r²SCAN predicts that polar orthorhombic (Pca21) HfO2 with La on 6.25% of the cation sites and Nb on 6.25% of the cation sites (stress-free, one quasi-random Hf28La2Nb2O64 cell, single domain, axis 1 the long one and 3 along the polarization as counted from fluorite) (remark: not checked against measurements) has a piezoelectric strain coefficient d33 of -2.1 pm/V, a piezoelectric strain coefficient d31 of -5.8 pm/V, a piezoelectric strain coefficient d32 of -1.3 pm/V, a piezoelectric strain coefficient d15 of -4.3 pm/V, a piezoelectric strain coefficient d24 of 7.6 pm/V and an effective piezoelectric coefficient d33,f of a clamped film along c of -4.03 pm/V.
LDA predicts that wurtzite AlN containing 33.3 at.% lutetium relative to total cations (single-domain, fully relaxed Al32Lu16N48 supercell, one special quasi-random structure) (remark: the same calculation in r2SCAN+rVV10 missed its lab check) has a piezoelectric strain coefficient d33 of 21.1 pm/V, a piezoelectric strain coefficient d31 of -8.4 pm/V, a piezoelectric strain coefficient d15 of -3.7 pm/V and an effective piezoelectric coefficient d33,f of a clamped film along c of 10.79 pm/V.
r²SCAN+rVV10 predicts that wurtzite-type AlN with lithium substituted on 4.17% and phosphorus on 4.17% of the cation sites (single-domain, fully relaxed Al44Li2P2N48 supercell, one special quasi-random structure) (remark: this method missed its lab check) has a piezoelectric strain coefficient d33 of 5.4 pm/V, a piezoelectric strain coefficient d31 of -2.2 pm/V, a piezoelectric strain coefficient d15 of -2.6 pm/V and an effective piezoelectric coefficient d33,f of a clamped film along c of 4.17 pm/V.
GGA-PBEsol gives aluminum- and germanium-doped Pca2_1 Hf0.5Zr0.5O2 with the two dopants on 12.5% and 6.25% of the cation sites respectively and 3.12% of the O sites vacant for charge compensation (mechanically free, single Hf13Zr13Al4Ge2O62 SQS, monodomain, long axis as 1, polarization as 3, sign of P taken from the fluorite reference) (remark: not checked against measurements; the polar phase is strongly distorted) a piezoelectric strain coefficient d33 of -3.8 pm/V, a piezoelectric strain coefficient d31 of -6.0 pm/V, a piezoelectric strain coefficient d32 of -1.1 pm/V, a piezoelectric strain coefficient d15 of -7.7 pm/V, a piezoelectric strain coefficient d24 of 4.5 pm/V and an effective piezoelectric coefficient d33,f of a clamped film along c of -5.54 pm/V.
HSE gives wurtzite-type AlN with magnesium substituted on 12.5% and titanium on 12.5% of the cation sites (single-domain, fully relaxed Al36Mg6Ti6N48 supercell, one special quasi-random structure) (remark: the same calculation in r2SCAN+rVV10 missed its lab check) a piezoelectric strain coefficient d33 of 10.3 pm/V, a piezoelectric strain coefficient d31 of -3.7 pm/V, a piezoelectric strain coefficient d15 of -2.1 pm/V and an effective piezoelectric coefficient d33,f of a clamped film along c of 7.04 pm/V.
HSE predicts that polar orthorhombic (Pca21) Hf0.5Zr0.5O2 with Dy on 18.8% of the cation sites and compensating vacancies on 4.69% of the O sites (mechanically free, single Hf13Zr13Dy6O61 SQS, monodomain, long axis as 1, polarization as 3, sign of P taken from the fluorite reference) (remark: not checked against measurements; the polar phase is strongly distorted; a more distorted form of the stress-free polar phase is lower; uncertain, as one strain is very soft; functionals disagree widely) has a piezoelectric strain coefficient d33 of -0.3 pm/V.
r²SCAN+rVV10 predicts that the wurtzite polymorph of Zn0.67Mg0.33O missing 6.25% of its lattice oxygen with the resulting vacancies uncompensated (single-domain, fully relaxed Zn32Mg16O45 supercell, one special quasi-random structure) (remark: this method missed its lab check) has a piezoelectric strain coefficient d33 of 14.5 pm/V, a piezoelectric strain coefficient d31 of -6.4 pm/V, a piezoelectric strain coefficient d15 of -8.4 pm/V and an effective piezoelectric coefficient d33,f of a clamped film along c of 7.69 pm/V.
LDA predicts that wurtzite ZnO with Y on 8.33% of the cation sites and compensating vacancies on 4.17% of the cation sites (stress-free, one quasi-random Zn42Y4O48 cell, single domain) (remark: the same calculation in r2SCAN+rVV10 missed its lab check; uncertain, as one strain is very soft; functionals disagree widely) has a piezoelectric strain coefficient d33 of 14.0 pm/V.
HSE predicts that polar orthorhombic (Pca21) ZrO2 with C on 6.25% of the cation sites (mechanically free, single Zr30C2O64 SQS, monodomain, long axis as 1, polarization as 3, sign of P taken from the fluorite reference) (remark: not checked against measurements) has a piezoelectric strain coefficient d33 of 0.0 pm/V, a piezoelectric strain coefficient d31 of -4.6 pm/V, a piezoelectric strain coefficient d32 of -2.4 pm/V, a piezoelectric strain coefficient d15 of -4.3 pm/V, a piezoelectric strain coefficient d24 of 6.2 pm/V and an effective piezoelectric coefficient d33,f of a clamped film along c of -1.95 pm/V.
r²SCAN gives lanthanum- and cerium-doped Pca2_1 ZrO2 with the two dopants on 6.25% and 3.12% of the cation sites respectively and 1.56% of the O sites vacant for charge compensation (mechanically free, single Zr29La2CeO63 SQS, monodomain, long axis as 1, polarization as 3, sign of P taken from the fluorite reference) (remark: not checked against measurements) a piezoelectric strain coefficient d33 of -2.3 pm/V, a piezoelectric strain coefficient d31 of -2.9 pm/V, a piezoelectric strain coefficient d32 of -3.1 pm/V, a piezoelectric strain coefficient d15 of -4.1 pm/V, a piezoelectric strain coefficient d24 of 9.3 pm/V and an effective piezoelectric coefficient d33,f of a clamped film along c of -4.17 pm/V.
r²SCAN gives polar orthorhombic (Pca21) HfO2 with Ni on 9.38% of the cation sites and compensating vacancies on 4.69% of the O sites (stress-free, one quasi-random Hf29Ni3O61 cell, single domain, axis 1 the long one and 3 along the polarization as counted from fluorite) (remark: not checked against measurements) a piezoelectric strain coefficient d33 of -1.5 pm/V, a piezoelectric strain coefficient d31 of -1.1 pm/V, a piezoelectric strain coefficient d32 of -1.3 pm/V, a piezoelectric strain coefficient d15 of 0.0 pm/V, a piezoelectric strain coefficient d24 of 13.3 pm/V and an effective piezoelectric coefficient d33,f of a clamped film along c of -2.29 pm/V.
GGA-PBEsol gives polar orthorhombic (Pca21) ZrO2 with Mn on 6.25% of the cation sites and compensating vacancies on 3.12% of the O sites (mechanically free, single Zr30Mn2O62 SQS, monodomain, long axis as 1, polarization as 3, sign of P taken from the fluorite reference) (remark: not checked against measurements) a piezoelectric strain coefficient d33 of -1.8 pm/V, a piezoelectric strain coefficient d31 of -2.0 pm/V, a piezoelectric strain coefficient d32 of -3.5 pm/V, a piezoelectric strain coefficient d15 of -2.8 pm/V, a piezoelectric strain coefficient d24 of 9.6 pm/V and an effective piezoelectric coefficient d33,f of a clamped film along c of -3.60 pm/V.
LDA predicts that wurtzite-type ZnO with lithium substituted on 16.7% and indium on 16.7% of the cation sites (single-domain, fully relaxed Zn32Li8In8O48 supercell, one special quasi-random structure) (remark: the same calculation in r2SCAN+rVV10 missed its lab check; the gap is narrow, which makes responses unsure) has a piezoelectric strain coefficient d33 of 37.8 pm/V, a piezoelectric strain coefficient d31 of -16.1 pm/V, a piezoelectric strain coefficient d15 of -17.1 pm/V and an effective piezoelectric coefficient d33,f of a clamped film along c of 15.49 pm/V.
r²SCAN gives wurtzite-type GaN with zinc substituted on 12.5% and hafnium on 12.5% of the cation sites (single-domain, fully relaxed Ga36Zn6Hf6N48 supercell, one special quasi-random structure) (remark: the same calculation in r2SCAN+rVV10 missed its lab check) a piezoelectric strain coefficient d33 of 6.8 pm/V, a piezoelectric strain coefficient d31 of -2.9 pm/V, a piezoelectric strain coefficient d15 of -3.0 pm/V and an effective piezoelectric coefficient d33,f of a clamped film along c of 4.64 pm/V.
GGA-PBEsol predicts that wurtzite GaN containing 8.33 at.% gadolinium relative to total cations (single-domain, fully relaxed Ga44Gd4N48 supercell, one special quasi-random structure) (remark: the same calculation in r2SCAN+rVV10 missed its lab check) has a piezoelectric strain coefficient d33 of 4.7 pm/V, a piezoelectric strain coefficient d31 of -2.3 pm/V, a piezoelectric strain coefficient d15 of -3.7 pm/V and an effective piezoelectric coefficient d33,f of a clamped film along c of 3.24 pm/V.
r²SCAN predicts that polar orthorhombic (Pca21) HfO2 with Ba on 3.12% of the cation sites and compensating vacancies on 1.56% of the O sites (mechanically free, single Hf31BaO63 SQS, monodomain, long axis as 1, polarization as 3, sign of P taken from the fluorite reference) (remark: not checked against measurements) has a piezoelectric strain coefficient d33 of -1.5 pm/V, a piezoelectric strain coefficient d31 of -3.9 pm/V, a piezoelectric strain coefficient d32 of -2.5 pm/V, a piezoelectric strain coefficient d15 of -3.9 pm/V, a piezoelectric strain coefficient d24 of 5.7 pm/V and an effective piezoelectric coefficient d33,f of a clamped film along c of -3.37 pm/V.
r²SCAN+rVV10 gives charge-compensated W-doped polar orthorhombic Hf0.5Zr0.5O2 (Pca2_1) with W on 6.25% and vacancies on 3.12% of the cation sites (mechanically free, single Zr15Hf14W2O64 SQS, monodomain, long axis as 1, polarization as 3, sign of P taken from the fluorite reference) (remark: not checked against measurements) a piezoelectric strain coefficient d33 of -3.0 pm/V, a piezoelectric strain coefficient d31 of -6.1 pm/V, a piezoelectric strain coefficient d32 of -2.0 pm/V, a piezoelectric strain coefficient d15 of -4.4 pm/V, a piezoelectric strain coefficient d24 of 6.4 pm/V and an effective piezoelectric coefficient d33,f of a clamped film along c of -5.18 pm/V.
HSE predicts that polar orthorhombic ZrO2 (space group Pca2_1) with 12.5% of the cations replaced by Gd and 6.25% of the anions replaced by F (mechanically free, single Zr28Gd4O60F4 SQS, monodomain, long axis as 1, polarization as 3, sign of P taken from the fluorite reference) (remark: not checked against measurements) has a piezoelectric strain coefficient d33 of -1.5 pm/V, a piezoelectric strain coefficient d31 of -4.3 pm/V, a piezoelectric strain coefficient d32 of -1.9 pm/V, a piezoelectric strain coefficient d15 of -3.9 pm/V, a piezoelectric strain coefficient d24 of 7.1 pm/V and an effective piezoelectric coefficient d33,f of a clamped film along c of -3.25 pm/V.
r²SCAN+rVV10 predicts that polar orthorhombic (Pca21) Hf0.5Zr0.5O2 with uncompensated vacancies on 1.56% of the O sites (stress-free, one quasi-random Hf16Zr16O63 cell, single domain, axis 1 the long one and 3 along the polarization as counted from fluorite) (remark: not checked against measurements) has a piezoelectric strain coefficient d33 of -3.1 pm/V, a piezoelectric strain coefficient d31 of -2.0 pm/V, a piezoelectric strain coefficient d32 of -2.3 pm/V, a piezoelectric strain coefficient d15 of -2.3 pm/V, a piezoelectric strain coefficient d24 of 7.3 pm/V and an effective piezoelectric coefficient d33,f of a clamped film along c of -4.55 pm/V.
HSE gives polar orthorhombic (Pca21) HfO2 with Dy on 6.25% of the cation sites and compensating vacancies on 1.56% of the O sites (stress-free, one quasi-random Hf30Dy2O63 cell, single domain, axis 1 the long one and 3 along the polarization as counted from fluorite) (remark: not checked against measurements) a piezoelectric strain coefficient d33 of -1.6 pm/V, a piezoelectric strain coefficient d31 of -3.5 pm/V, a piezoelectric strain coefficient d32 of -1.7 pm/V, a piezoelectric strain coefficient d15 of -3.5 pm/V, a piezoelectric strain coefficient d24 of 5.5 pm/V and an effective piezoelectric coefficient d33,f of a clamped film along c of -3.10 pm/V.
r²SCAN+rVV10 gives polar orthorhombic (Pca21) ZrO2 with 12.5% Ce on the cation sites, the dopants filling adjacent cation planes in turn, normal to the b axis (fully relaxed (zero stress), Zr28Ce4O64 supercell, single ferroelectric domain, Voigt axes 1 ∥ long lattice vector and 3 ∥ P counted from fluorite) (remark: not checked against measurements) a piezoelectric strain coefficient d33 of -4.3 pm/V, a piezoelectric strain coefficient d31 of -1.4 pm/V, a piezoelectric strain coefficient d32 of -2.5 pm/V, a piezoelectric strain coefficient d15 of -2.1 pm/V, a piezoelectric strain coefficient d24 of 9.7 pm/V and an effective piezoelectric coefficient d33,f of a clamped film along c of -5.63 pm/V.
LDA gives wurtzite Al0.67Sc0.33N containing 50 at.% gallium relative to total cations (single-domain, fully relaxed Ga24Sc16Al8N48 supercell, one special quasi-random structure) (remark: the same calculation in r2SCAN+rVV10 missed its lab check) a piezoelectric strain coefficient d33 of 16.3 pm/V, a piezoelectric strain coefficient d31 of -6.3 pm/V, a piezoelectric strain coefficient d15 of -3.5 pm/V and an effective piezoelectric coefficient d33,f of a clamped film along c of 8.87 pm/V.
GGA-PBEsol predicts that polar orthorhombic (space group No. 29) ZrO2 with Ge on 6.25% of cation sites and uncompensated V_O on 3.12% of the O sublattice (mechanically free, single Zr30Ge2O62 SQS, monodomain, long axis as 1, polarization as 3, sign of P taken from the fluorite reference) (remark: not checked against measurements; functionals disagree widely) has a piezoelectric strain coefficient d33 of -3.4 pm/V and an effective piezoelectric coefficient d33,f of a clamped film along c of -5.94 pm/V.
r²SCAN+rVV10 gives wurtzite-type AlN with zinc substituted on 8.33% and silicon on 8.33% of the cation sites (single-domain, fully relaxed Al40Zn4Si4N48 supercell, one special quasi-random structure) (remark: this method missed its lab check) a piezoelectric strain coefficient d33 of 4.8 pm/V, a piezoelectric strain coefficient d31 of -2.0 pm/V, a piezoelectric strain coefficient d15 of -2.7 pm/V and an effective piezoelectric coefficient d33,f of a clamped film along c of 3.67 pm/V.
GGA-PBEsol predicts that wurtzite GaN with La on 4.17% of the cation sites (stress-free, one quasi-random Ga46La2N48 cell, single domain) (remark: the same calculation in r2SCAN+rVV10 missed its lab check) has a piezoelectric strain coefficient d33 of 3.4 pm/V, a piezoelectric strain coefficient d31 of -1.8 pm/V, a piezoelectric strain coefficient d15 of -4.3 pm/V and an effective piezoelectric coefficient d33,f of a clamped film along c of 2.39 pm/V.
r²SCAN+rVV10 predicts that wurtzite-type AlN with magnesium substituted on 16.7% and tin on 16.7% of the cation sites (single-domain, fully relaxed Al32Mg8Sn8N48 supercell, one special quasi-random structure) (remark: this method missed its lab check) has a piezoelectric strain coefficient d33 of 6.9 pm/V, a piezoelectric strain coefficient d31 of -2.9 pm/V, a piezoelectric strain coefficient d15 of -3.9 pm/V and an effective piezoelectric coefficient d33,f of a clamped film along c of 5.02 pm/V.
GGA-PBEsol gives wurtzite GaN with Zn on 25% of the cation sites and Nb on 12.5% of the cation sites (stress-free, one quasi-random Ga30Zn12Nb6N48 cell, single domain) (remark: the same calculation in r2SCAN+rVV10 missed its lab check) a piezoelectric strain coefficient d33 of 5.5 pm/V, a piezoelectric strain coefficient d31 of -2.4 pm/V, a piezoelectric strain coefficient d15 of -3.0 pm/V and an effective piezoelectric coefficient d33,f of a clamped film along c of 3.80 pm/V.
r²SCAN gives wurtzite Zn0.67Mg0.33O with hafnium substituted on 2.08% of cation sites and a compensating cation-vacancy concentration of 2.08% of cation sites (single-domain, fully relaxed Zn30Mg16HfO48 supercell, one special quasi-random structure) (remark: the same calculation in r2SCAN+rVV10 missed its lab check) a piezoelectric strain coefficient d33 of 25.9 pm/V, a piezoelectric strain coefficient d31 of -10.2 pm/V, a piezoelectric strain coefficient d15 of -9.0 pm/V and an effective piezoelectric coefficient d33,f of a clamped film along c of 11.90 pm/V.
r²SCAN gives wurtzite-type GaN with lithium substituted on 4.17% and silicon on 8.33% of the cation sites (single-domain, fully relaxed Ga42Si4Li2N48 supercell, one special quasi-random structure) (remark: the same calculation in r2SCAN+rVV10 missed its lab check) a piezoelectric strain coefficient d33 of 2.5 pm/V, a piezoelectric strain coefficient d31 of -1.3 pm/V, a piezoelectric strain coefficient d15 of -2.8 pm/V and an effective piezoelectric coefficient d33,f of a clamped film along c of 1.90 pm/V.
HSE predicts that polar orthorhombic (Pca21) Hf0.5Zr0.5O2 with Cr on 6.25% of the cation sites and compensating vacancies on 1.56% of the O sites (mechanically free, single Hf15Zr15Cr2O63 SQS, monodomain, long axis as 1, polarization as 3, sign of P taken from the fluorite reference) (remark: not checked against measurements) has a piezoelectric strain coefficient d33 of -2.5 pm/V, a piezoelectric strain coefficient d31 of -3.9 pm/V, a piezoelectric strain coefficient d32 of -1.4 pm/V, a piezoelectric strain coefficient d15 of -4.5 pm/V, a piezoelectric strain coefficient d24 of 5.3 pm/V and an effective piezoelectric coefficient d33,f of a clamped film along c of -3.90 pm/V.
r²SCAN+rVV10 gives polar orthorhombic (Pca21) HfO2 with Nd on 12.5% of the cation sites and compensating vacancies on 3.12% of the O sites (mechanically free, single Hf28Nd4O62 SQS, monodomain, long axis as 1, polarization as 3, sign of P taken from the fluorite reference) (remark: not checked against measurements; the polar phase is strongly distorted) a piezoelectric strain coefficient d33 of -0.6 pm/V, a piezoelectric strain coefficient d31 of 0.2 pm/V, a piezoelectric strain coefficient d32 of -1.2 pm/V, a piezoelectric strain coefficient d15 of 3.9 pm/V, a piezoelectric strain coefficient d24 of 8.5 pm/V and an effective piezoelectric coefficient d33,f of a clamped film along c of -0.98 pm/V.
r²SCAN+rVV10 predicts that polar orthorhombic (Pca21) Hf0.5Zr0.5O2 with Sc on 18.8% of the cation sites and compensating vacancies on 4.69% of the O sites (mechanically free, single Hf13Zr13Sc6O61 SQS, monodomain, long axis as 1, polarization as 3, sign of P taken from the fluorite reference) (remark: not checked against measurements; the polar phase is strongly distorted; a more distorted form of the stress-free polar phase is lower; uncertain, as one strain is very soft; functionals disagree widely) has a piezoelectric strain coefficient d33 of 0.3 pm/V.